Calculated properties

Crystal  System  Theory  Remark  Standard Gibbs energy change at 25 °C [kJ/mol]
aqueous conversion of [Sr(C4H4O6)(H2O)7] (capped square antiprismatic, singlet, ligand bound by 2 carboxyl O, protonated at alcohol O ×2) to [Sr(C4H4O6)(H2O)5] (dodecahedral, singlet, ligand bound by 2 alcohol OH and 1 carboxyl O, protonated at coordinated alcohol O ×2)  balanced by liquid water; ligand, in any protonation state: L-tartrate  PBE0-D3(BJ)/SMD//B3LYP-D4 with no outer waters  not checked against measurements  -20.7